When tetragonal Ga2HgP4Si (I-42m) is calculated with HSE06 hybrid DFT, the calculated energy band gap is 2.09 eV. We ran r2SCAN meta-GGA on the (10-12) surface of trigonal O6Pt2Ti (P-31m) (remark: may be polar) and found that its surface formation energy is 1.32 J/m².